DFT results

Crystal & Space group & Case & Method & Remark & Result \\
\hline
NiK$_{2}$O$_{2}$ & I4/mmm, No. 139 & - & DFT-HSE06 & - & net spin moment 0.4 Bohr magnetons per atom \\
Fe2CoPt3 & Cmmm & - & DFT-r2SCAN & - & net spin moment 1.6 Bohr magnetons per atom \\
PbF$_{3}$ & - & (001)-cut slab, thickness: approx. 9 Å & DFT-HSE06 & - & electron affinity (EA) 5.5 eV \\
Rh3Ni3Cu2Al8 & P4/mmm & neutral Rh-on-Al antisite (14-fold site), 32-atom cell & AM05 & - & D(E) averaged from about 0.4 eV below to about 0.4 eV above E$_{F}$ 0.435 states/eV per atom \\
Cu$_{3}$AsSe$_{4}$ & P$\bar{4}$3m, No. 215 & - & DFT-PBEsol & - & D(E) averaged from about 0.4 eV below to about 0.4 eV above E$_{F}$ 0.468 states/eV per atom \\
Sn$_{2}$Pt$_{3}$ & Cmcm, No. 63 & substitutional In impurity at the Sn site ($\mathrm{In_{Sn}}$) (7-fold site), 1 in every 12 substituted & DFT-r2SCAN & - & substitution energy E$_{sub}$ 0.1 eV \\
Li3H3N2 & Pm & S substituting for N (4-fold site), 1 in 8 & DFT-HSE06 & doubtful: a hybrid seldom loses a moment, so this one has probably kept a false state from its start & computed widest gap in the density of states around E$_{F}$ 2.703 eV; computed electronic gap between occupied and empty levels 0.000 eV; total magnetization of the cell 0.000 μ_B; largest single-site spin moment (m$_{max}$) 0.000 μ_B \\
MgY2Sc & P4mm & (110) surface, 7.4 Å film & DFT-PBEsol & - & surface formation energy 1.1 J/m^2 \\